DFT results

Within LDA, NbO5Ta (No. 107) is found to have an energy of formation of -2.95 eV/atom.
Within r2SCAN, Ba2O6RuTi (No. 123) (remark: doubtful) is found to have an energy of formation of -2.72 eV/atom.
C2GaV (No. 156) was studied in rSCAN (remark: doubtful: it includes the strain energy of another functional's geometry), where its energy of formation equals 0.36 eV/atom.
cubic O3Re (started as Pm-3m) was studied in LDA, where its energy of formation equals -1.94 eV/atom. In the lab, it shows a formation enthalpy of -605 kJ/mol.
Li3NbSTe3 (No. 160) was studied in PBEsol, where its energy of formation equals -0.74 eV/atom.
Within PBE, K2Hg3Ge2Te8 (C2) is found to have an energy of formation of -0.32 eV/atom.
BaO6SrTi2 (No. 8) was studied in WC (remark: doubtful: it includes the strain energy of another functional's geometry), where its energy of formation equals -3.24 eV/atom.
Al2BaHfO6 (No. 44) was studied in LDA, where its energy of formation equals -3.56 eV/atom.
Within r2SCAN, AlMn (No. 221) (remark: not the ground state; doubtful: it includes the strain energy of another functional's geometry) is found to have an energy of formation of -0.14 eV/atom. When AlMn (phase not stated) is measured, the formation enthalpy is -43.4 kJ/mol.
Within PET-OMAD-S (machine-learned potential), AsBi3Pt2 (No. 4) is found to have an energy of formation of -0.26 eV/atom.
Within LDA, V3ReS4Se4 (P-6m2) (remark: doubtful: it includes the strain energy of another functional's geometry) is found to have an energy of formation of -0.80 eV/atom.
Rb4CdMn3F12 (Cmmm) was studied in PBE+U, where its energy of formation equals -2.95 eV/atom.
Within revPBE, Ag3Au2In5Sn2 (No. 8) (remark: doubtful: it includes the strain energy of another functional's geometry) is found to have an energy of formation of 0.04 eV/atom.
MnNa2P2Zn (No. 115) was studied in SevenNet-0 (machine-learned potential), where its energy of formation equals -0.39 eV/atom.
Within LAK, MoReS8W2 (No. 25) (remark: doubtful: it includes the strain energy of another functional's geometry) is found to have an energy of formation of -0.75 eV/atom.
GeO8Sc4 (No. 12) was studied in r2SCAN, where its energy of formation equals -3.31 eV/atom.
Mn17Ag3Sn3Sb3 (P31m) was studied in PBE, where its energy of formation equals 0.28 eV/atom.
NZr (No. 194) was studied in LAK (remark: doubtful: it includes the strain energy of another functional's geometry), where its energy of formation equals -1.46 eV/atom. When NZr (Fm-3m) is measured, the formation enthalpy is -87 kcal/mol (298 K).
Al2C3Hf5 (No. 166) was studied in PET-OMat-S (machine-learned potential), where its energy of formation equals -0.80 eV/atom.
Within PBEsol, In2GaAl2Sb5 (Imm2) is found to have an energy of formation of -0.09 eV/atom.
Within PBE+U, CdNi7O8 (No. 38) is found to have an energy of formation of -1.08 eV/atom.
Within PBE, Al2BiO6Sc (No. 146) is found to have an energy of formation of -2.53 eV/atom.
SnGe2N4 (R3m) was studied in PBE, where its energy of formation equals 0.19 eV/atom.
Within PBE, Mn2O3 (No. 63) (remark: doubtful: it includes the strain energy of another functional's geometry) is found to have an energy of formation of -1.55 eV/atom. In the lab, Mn2O3 (cubic, Ia-3) shows a formation enthalpy of -958 kJ/mol (298 K).